When an O atom (bonded to 2 In and 1 Ga; 2.74 Å from the defect) at interstitial H (charge +1; as a hydroxyl; nearest metals Ga at 2.4 Å, Ga at 2.5 Å, Ga at 2.7 Å, Ga at 2.7 Å and In at 3.5 Å) in amorphous oxide of In and Ga in the atomic ratio 1:5 is calculated with LAK on r2SCAN geometries (remark: such values missed their lab check; a learned potential made the glass; includes a lasting rearrangement of the glass), the ¹⁷O quadrupolar coupling constant C_Q is 4.92 MHz.

When the reaction Rh(EtCp)(CO)2* → Rh(cyclo[C(CHCH3)CHCHCHCH])(CO)2* + H* on Rh(111) precovered with 10.2 H per nm² (simulation cell of 1.57 nm² in the surface plane) is calculated with harmonic transition-state theory on r2SCAN+rVV10//rev-vdW-DF2 (remark: the same calculation in rev-vdW-DF2 missed its lab check on clean surfaces' barriers; the slab's lower magnetic state isn't used; may be too fast, as any rise to the separated fragments isn't counted), the log10 of the forward rate coefficient in s⁻¹ at 200 °C is 8.8, the log10 of the forward rate coefficient in s⁻¹ at 300 °C is 9.5, the log10 of the forward rate coefficient in s⁻¹ at 400 °C is 10.0 and the decadic logarithm of the reactive sticking coefficient at 300 °C in the absence of blocking by the layer is 0.0.

When an O atom (bonded to 1 In and 3 Zn; 2.77 Å from the defect) at an O vacancy with one H 3.9 Å away (charge -1; as H on metal; the missing O was bonded to 1 In and 3 Zn; the metals nearest to the vacant site are Zn at 1.5 Å, Zn at 1.7 Å, Zn at 1.8 Å, Zn at 2.6 Å and Zn at 2.9 Å) in amorphous oxide of In and Zn in the atomic ratio 1:3 is calculated with LAK on r2SCAN geometries (remark: such values missed their lab check; a learned potential made the glass; metals trap two of the electrons, and in HSE06 such forms are almost never as stable as charge +1), the ¹⁷O quadrupolar coupling constant C_Q is 2.84 MHz.

We ran r2SCAN meta-GGA on interstitial H at the perfect 60° dislocation in cubic C [Fd-3m] (Burgers vector 1/2⟨110⟩, line along ⟨110⟩, glide plane (111), core structure: glide set, with a 5/7 ring and its core atoms paired along the line, one defect per 10.1 Å of line) (remark: this method missed its lab check in Si) and found that its dislocation binding energy for a Fermi level 0.06 eV above the valence band maximum, positive if attractive is 3.30 eV and its dislocation binding energy for a Fermi level 3.38 eV above the valence band maximum, positive if attractive is 5.00 eV.